DFT results

When Cl on S's site in Ag12Ti5SnS18 (P3) is calculated with the study of a defect (r2SCAN+rVV10, against HSE06's band edges), the E_f(defect) at EF = (EV + EC)/2 for the most favorable chemical potentials is 0.14 eV.
When the point defect N_O in Tl₃NbO₄ (#31) is calculated with the study of a defect (r2SCAN, against HSE06's band edges), the E_f(defect) at EF = (EV + EC)/2 for the most favorable chemical potentials is 2.96 eV.
We ran the study of a defect (r2SCAN, against HSE06's band edges, with one trapped carrier's self-interaction removed) on the point defect P_S in KCuZnTiSe₃S (#1) and found that its E_f(defect) at EF = (EV + EC)/2 for the most favorable chemical potentials is 2.37 eV.
When the point defect Hᵢ in YCu₂ScTe₂Se₂ (#160) is calculated with the study of a defect (r2SCAN, against HSE06's band edges), the E_f(defect) at EF = (EV + EC)/2 for the most favorable chemical potentials is 1.34 eV.